PBE run on Ta2O5 (tantalum oxide) (Cmmm, #65) finished: longest distance from Ta to its first shell of neighbours = 2.223 Å
r2SCAN run on TaNbN2 (tantalum niobium nitride) (Pmma, #51), uniaxial strain ∥ [010]: +0.5% finished: longest distance from Ta to its first shell of neighbours = 2.217 Å, mean transverse strain = -0.127 %